[PET-MAD-S 1.6 (machine-learned potential)] Na₃Ag₂F₅ (space group Immm, no. 71), -1% uniaxial deformation along [001]: strain energy per atom = 0.176 meV/atom, uniaxial stress (+ tensile, − compressive) = -0.428 GPa
[GFN1-xTB (tight binding)] InGaN2 (space group P-4m2), +0.5% biaxial strain in the (001) plane: strain energy per atom = 0.271 meV/atom, direction-averaged in-plane stress σip (positive for tension) = 0.564 GPa